[DFT (LDA)] tetragonal (P42/nmc) ZrO2 with In on 6.25% of the cation sites and compensating vacancies on 1.56% of the O sites, stress-free, one quasi-random Zr30In2O63 cell (remark: not checked against measurements): pseudocubic short-axis length = 5.037 Å, length of the middle pseudocubic axis = 5.039 Å, long-axis lattice parameter of the pseudocubic cell = 5.110 Å
[DFT (r2SCAN)] HfO2:Al (Pca2₁, 6.25% cation-site substitution, 1.56% of O sites vacant for charge balance), (001) film at -1% biaxial strain, one quasi-random Hf30Al2O63 cell, uniform polarization reversal through the tetragonal structure (remark: not checked against measurements; the tetragonal structure is distorted): ΔEsw (switching barrier) = 63.9 meV per formula unit, reaction energy of polarization switching, E_final − E_initial, without dopant rearrangement = 38.8 meV per formula unit, switched charge density along c divided by two (Ps) = 46.9 μC/cm2
[r2SCAN+rVV10] Pca2₁ HfO2 with 3.12% Ti on the cation sites, stress-free, one quasi-random Hf31TiO64 cell, uniform polarization reversal through the tetragonal structure: transition-state volume per cation = 33.09 Å^3, computed energy gap (at the transition state) = 3.79 eV
[hybrid DFT (HSE06)] cubic gallium arsenide, titanium interstitial migration, path: the lowest for long-range travel, charge +1: migration barrier = 1.55 eV
[HSE06 on r2SCAN geometries] a-InGaZnO4 model prepared by cooling at 3 K/ps, O atom (bonded to 3 In; 2.83 Å from the defect) at an O vacancy (charge 0; the missing O was bonded to 2 In and 1 Ga; nearest metals Ga at 1.6 Å, In at 1.8 Å, In at 2.4 Å, Ga at 3.3 Å and Zn at 3.4 Å) (remark: such values missed their lab check; a learned potential made the glass): ¹⁷O NMR quadrupolar coupling parameter C_Q = 4.15 MHz
[PBE0-D3(BJ) on r2SCAN+rVV10 geometries] PSG with a 1:8 P:Si atomic ratio (modeled as Si32P4O74), reaction P=O + NH3 → P(NH2)-OH of one molecule with one P=O bond, at one 1.45 Å bond picked for a low transition state and for a low product, with the attacked P bonded to 4 O, and the double bond's O to 1 P (remark: barely checked against measurements; the glass is a bond-switching model; probably about 0.2 eV too low, to judge by coupled cluster on molecules): TS energy (relative to the isolated molecule and bare glass) = 1.28 eV
[r2SCAN-D4//ωB97X-D3(BJ)] gas-phase oxidative addition Ir(Me-amd)(CO)2 + H2 → IrH2(Me-amd)(CO)2, Me-amd: N,N'-dimethylacetamidinate (remark: the same calculation in ωB97M-V missed its lab check on transition metals' reaction enthalpies): ΔH_rxn at 298 K = -20.7 kJ mol⁻¹
[r2SCAN ΔSCF on r2SCAN+rVV10 geometries] β-Si3N4(0001) termination carrying 6.0 NH2 + 6.0 NH per nm², N atom (in C6H23HfN6Ti; bonded to 2 H and Hf; accepting an H bond from N) of the adsorbed product of the step Hf-N-H* + Ti(NMe2)4 → Hf-N-Ti(NMe2)3* + HNMe2 (earlier: HfCl4 binds at N-H and loses Cl as HCl, then NH3 replaces the grafted group's Cl with NH2, releasing HCl (three times)), coverage 0.67 per nm² (remark: its lab check passed, but had no case like this; the product may have lower forms): N 1s BE (vs. E_vac of the adsorbate-free surface, one-point calibration to experiment) = 400.85 eV, N 1s binding energy shift relative to the substrate peak = 0.43 eV, initial-state component of the N 1s binding energy shift with respect to the substrate line = -0.20 eV, screening component of the substrate-referenced nitrogen 1s binding-energy shift = 0.63 eV
[ωB97M-V//ωB97X-D3(BJ)] the gas-phase ion-pair formation e⁻ + HfCl(NMe2) → HfCl⁺ + NMe2⁻ + e⁻ (remark: not checked against measurements; the spin-orbit correction may lower a closed shell slightly too much; spin-contaminated): thermochemical onset at 0 K = 10.55 eV
[hybrid DFT (HSE06)] hexagonal La2O3 (P-3m1), vacancy of La, charge 0, spin 1/2, about C1 symmetry, nucleus: La with 7 O at 2.27 to 2.93 Å, 4.74 Å from the atom with the most spin (remark: a lower, rearranged state exists; the state is in doubt): Voronoi spin population of the atom = 0.001 electrons
[transition-state theory on ωB97M-V//r2SCAN+rVV10] amorphous HfO2 surface bearing 6.7 OH groups per nm², tetrakis(dimethylamido)hafnium adsorbed on a full inhibitor layer of trimethoxy(propyl)silane (bound by Si(nPr)(OMe)3 + H* → SiC5H13O2* + CH4O; 2.5 per nm²), 1.19 nm² cell, gas at 10 Pa (remark: not checked against measurements; one patch of a glass that a learned potential made; with estimated vibrations): log10 θeq of the intact molecule at 250 °C, neglecting reactions = -8.6
[harmonic transition-state theory on rev-vdW-DF2] splitting of adsorbed cyclo[C(CH2CH3)(SiI)CHCHCHCH] into surface-bound ethylcyclopentadienyl and SiI on the nickel-terminated (100) face of δ-phase Ni2Si (lattice constants b < a < c) (remark: this method missed its lab check on barriers; only an estimate, as no saddle converged): log10 kf(200 °C) in s⁻¹ = 7.1, log10 kf(300 °C) in s⁻¹ = 8.2, log10 kf(400 °C) in s⁻¹ = 9.0
[r2SCAN-D4//PBE0-D3(BJ)] gas-phase reaction LaF → La + F (remark: not checked against measurements; spin-orbit coupling is treated only roughly; a ground state's spin is unsure): bond dissociation enthalpy (BDE) at 298 K = 657.2 kJ mol⁻¹
[scalar-relativistic r2SCAN] an isolated pair of neutral Ag and Lu atoms, lowest electronic state found: energy of the second-lowest electron configuration found relative to the lowest at r = 1.5 Å = 0.22 eV, energy of the second-lowest electron configuration found relative to the lowest at r = 1.6 Å = 0.06 eV, energy of the second-lowest electron configuration found relative to the lowest at r = 1.8 Å = 0.16 eV, energy of the second-lowest electron configuration found relative to the lowest at r = 2 Å = 0.37 eV, energy of the second-lowest electron configuration found relative to the lowest at r = 2.2 Å = 0.52 eV, energy of the second-lowest electron configuration found relative to the lowest at r = 2.4 Å = 0.57 eV
[r2SCAN+rVV10] p-OSG (SiCOH) with 2 CH3 per 3 Si (cell composition Si27C18O45H54), one CO molecule, at one cell's bottleneck, centred 3.03 Å from the nearest atom of the undisturbed glass, closest contact O to H 2.97 Å, at the transition state (remark: the glass is a bond-switching model; the gas only turns or shifts at the saddle; the top is approximate, as no saddle converged): sum of the net Bader charges of the molecule's atoms = -0.01 e, internuclear distance of the molecule's bond = 1.136 Å, Δr_max of the host atoms = 0.15 Å, glass-network distortion energy ΔE_dist = 0.00 eV
[RPBE//rev-vdW-DF2] carbon-depositing step CH2CH(C)O* → CH2CHO* + C* on the (321) face of molybdenum (remark: not checked against measurements): reaction energy for separately adsorbed reactants and products = -0.11 eV
[CCSD(T)//ωB97X-D3(BJ)] gas-phase reaction e + SiF3(O2CH) → SiF3 + O2CH⁺ + 2e with rearrangement of the cation (remark: not checked against measurements): thermochemical onset at 0 K = 13.02 eV
[PBEsol (partly with r2SCAN force constants) + T-matrix and Boltzmann transport] wurtzite AlN (P63mc), interstitial O, charge +1, 1 unpaired electron, no free-carrier scattering, 1e20 defects/cm³, 300 K, relaxation-time approximation (remark: the same calculation in r2SCAN missed its lab check on dopants that give free carriers; the defect's scattering is probably a little low; leaves out scattering by the defect's spin or reorientation): frequency up to which the spectral thermal conductivity integrates to 50% of κ_lat = 3.3 THz, cutoff phonon mean free path for 50% accumulation of κ_lat = 480 nm
[r2SCAN + T-matrix and Boltzmann transport] β-gallium oxide, oxygen monovacancy (V_O), threefold (two tetrahedral Ga neighbors) O site, neutral, averaged over directions (remark: this method missed its lab check; a lower structure may have been missed; this charge state may not be the stable one): κL at 300 K with 1 × 10¹⁷ defects/cm³ = 18.7 W/(m K), κph (T = 300 K, n_def = 1 × 10¹⁸ cm⁻³) = 18.7 W/(m K), phonon thermal conductivity at 300 K and a defect density of 1 × 10¹⁹ cm⁻³ = 18.5 W/(m K), phononic thermal conductivity at 300 K with 1 × 10²⁰ defects per cubic centimeter = 16.7 W/(m K), 300 K lattice thermal conductivity at a defect density of 1E21 cm-3 = 11.2 W/(m K)
[DFT (r2SCAN)] amorphous oxide of Ga and Zn in the atomic ratio 2:1, Ga atom (bonded to 4 O and 1 H; to 5 O without the defect; 1.94 Å from the defect) at an O vacancy holding one H (charge -1; as H on metal; the missing O was bonded to 3 Ga; nearest metals Ga at 1.9 Å, Ga at 1.9 Å, Ga at 2.3 Å, Zn at 3.2 Å and Ga at 3.3 Å) (remark: not checked against measurements; a learned potential made the glass; metals trap two of the electrons, and in HSE06 such forms are almost never as stable as charge +1; without the cell's charged background, about 0.2 eV higher per unit of positive charge; with the core hole its sign may differ): initial-state contribution to the Ga 1s binding energy shift from the average over Ga atoms in the defect-free film = 0.84 eV, initial-state chemical shift of the Ga 1s XPS binding energy from the same atom's defect-free value = 0.54 eV
[r2SCAN with spin–orbit coupling + Boltzmann transport] Pd2Ta (Immm) (remark: the same calculation in r2SCAN missed its lab check): λa at 295 K, electron mean free path from (ρλ)_a/ρph,a = 5.46 nm, electron mean free path λ along b at 295 K, from the ρλ product and the phonon-limited resistivity = 6.76 nm, c-axis electron mean free path at 295 K, ρλ/ρph = 6.47 nm, current-weighted electron mean free path along the a axis at 295 K = 7.97 nm, λe along b (current-weighted, T = 295 K) = 7.85 nm, electron mean free path along [001], weighted by contribution to the current, at 295 K = 8.41 nm
[ωB97M-V//ωB97X-D3(BJ)] the gas-phase dissociation CF3CH=CHF → CF3CHCH + F, parent molecule: (E)-1,3,3,3-tetrafluoropropene (remark: not checked against measurements): 0 K bond dissociation energy = 5.38 eV
[transition-state theory on HSE06-D3(BJ)//r2SCAN+rVV10] SiOCH model surface of methylated a-SiO2 (2.8 Si-CH3/nm², 1.4 OH/nm²), AsH3 adsorbed, 1.45 nm² cell, gas at 10 Pa (remark: not checked against measurements; one patch of a glass that a learned potential made; the slab may have a lower form): log10 θeq of the intact molecule at 250 °C, neglecting reactions = -6.2
[scalar-relativistic r2SCAN] isolated neutral Lu–Au atom pair, lowest electronic state found, classical scattering by the repulsive part of the potential, Lu striking Au at rest, by laboratory energy (remark: not checked against measurements): nuclear stopping cross section at 189 eV = 502 eV Å², nuclear stopping cross section at 566 eV = 1010 eV Å², nuclear stopping cross section at 1888 eV = 2030 eV Å², nuclear stopping cross section at 5665 eV = 3620 eV Å²
[transition-state theory on PBE0-D3(BJ)] gas-phase reaction WOCl4 + NH3 → WOCl3(NH2) + HCl (remark: not checked against measurements; the barrier from the reactants' complex may be much higher): base-10 logarithm of the per-molecule reaction rate in s⁻¹ at 200 °C and p(co-reactant) = 100 Pa = -3.6, base-10 logarithm of the per-molecule reaction rate in s⁻¹ at 300 °C and p(co-reactant) = 100 Pa = -2.4, base-10 logarithm of the per-molecule reaction rate in s⁻¹ at 400 °C and p(co-reactant) = 100 Pa = -1.6
[r2SCAN+rVV10//rev-vdW-DF2] reaction Nb(CH3NCH2)(N(CH3)2)4* → Nb(N(CH3)2)4* + CH3NCH2* on Si-terminated NbSi2(10-12) (remark: the same calculation in rev-vdW-DF2 missed its lab check; the barrier may be far too high, as the path may not begin at the reactant's lowest pose): ETS − EIS, with the adsorbed reactant as initial state = 0.64 eV
[RPBE on rescaled rev-vdW-DF2 geometries] Ni/Si-terminated NiSi(111) with one Ni atom 0.3 Å below the surface replaced by Sb, axes b < a < c, Sb relaxes off the site (remark: the same calculation in rev-vdW-DF2 missed its lab check on pure metals): substitution energy ΔE_sub (Sb source: SbH3 gas minus 3/2 H2, Ni sink: bulk ferromagnetic Ni) = -0.53 eV
[harmonic transition-state theory on optB88-vdW//rev-vdW-DF2] elementary step CH2C(C)NCHC* + * → CHC(C)NCHC* + H* on Ni(111) (remark: the same calculation in rev-vdW-DF2 missed its lab check on barriers): log10 kf(200 °C) in s⁻¹ = 7.0, log10 kf(300 °C) in s⁻¹ = 8.1, log10 kf(400 °C) in s⁻¹ = 8.9, base-10 logarithm of the per-site reverse rate constant in s⁻¹ at 300 °C and unit coverages = 8.3
[DFT (r2SCAN)] substitutional F at the O site in a-InGaZnO with In:Ga:Zn = 3:2:1, Fermi level at the conduction band minimum, against ½F2 and ½O2 (remark: a learned potential made the glass; not checked against measurements): σ(E_f) over sites, q = +1 = 0.28 eV
[rev-vdW-DF2] S-site P in free-standing 1T-HfS2 single layer (remark: such values missed their lab check): (+/2+) charge transition level above the VBM = -0.40 eV, (+/2+) charge transition level below the CBM = 1.63 eV, defect level ε(+2/+1) with respect to the vacuum level = -6.92 eV, (-/+) charge transition level above the VBM = 0.21 eV, (-/+) charge transition level below the CBM = 1.01 eV, defect level ε(+1/-1) with respect to the vacuum level = -6.31 eV
[DFT (r2SCAN)] amorphous oxide of In and Zn in the atomic ratio 1:3, H atom (neighbours Zn at 1.58 Å (which has 3 O), In at 1.99 Å (5 O), Zn at 2.23 Å (3 O); nearest O at 2.77 and 2.83 Å; H at 2.15 Å) at an O vacancy holding two H (charge 0; as two H on metals; the missing O was bonded to 1 In and 3 Zn; nearest metals Zn at 1.9 Å, Zn at 2.1 Å, Zn at 2.2 Å, In at 2.3 Å and Zn at 3.0 Å) (remark: such values missed their lab check, which had only other elements; a learned potential made the glass): ²H quadrupolar coupling constant (C_Q) = 0.067 MHz, EFG asymmetry parameter η = 0.42
[r2SCAN+rVV10] Hi⁺ bonded to O at the 180° domain boundary on the (100) plane in polar Pca2₁ HfO2, with the tetragonal pattern reversed and the polar layers in register, charge +1, defect at (0.25, 0.75, 0.25) of the non-polar parent's cell, 3-fold O site, one defect per 51 Å² of wall: distance from H to its nearest bonded neighbor at the lowest-energy domain-wall site = 0.97 Å, Bader charge of H at its most stable site at the domain wall = 0.57 e, distance from H to its nearest bonded neighbor in the preferred domain = 0.97 Å, Bader atomic charge of H in the domain where it is most stable = 0.58 e